With MACE-MPA-0 (machine-learned potential), we obtain for the Ti-Ni-Al compound TiNiAl6 (C2, #5) a S-wave velocity of the polycrystalline material of 3.590 km s⁻¹ and a Debye temperature from elastic wave velocities of 487.6 K.
With DFT (r2SCAN), we obtain for ordered Ga0.2Al0.8P0.8As0.2 (I-4, #82) a S-wave velocity of the polycrystalline material of 4.159 km s⁻¹ and a Debye temperature from elastic wave velocities of 499.3 K.
Calculations on RuTi6TeSe (P-62c, #190) with PET-OMat-S (machine-learned potential) yield a S-wave velocity of the polycrystalline material of 2.744 km s⁻¹ and a Debye temperature from elastic wave velocities of 355.4 K.
With DFT (PBEsol), we obtain for the Ta-Nb-Ti-Co compound TaNb2TiCo8 (P3m1, #156) a S-wave velocity of the polycrystalline material of 3.200 km s⁻¹ and a Debye temperature from elastic wave velocities of 464.1 K.